Pd₂Ga₂Ge [P-3m1] by GGA-PBEsol => bulk modulus B0 126 GPa
TaRuAs [F-43m], +3% biaxial strain in the (111) plane, other dimensions held by r²SCAN => strain-induced change in total energy 42.02 meV per atom, mean in-plane stress (negative in compression) 12.12 GPa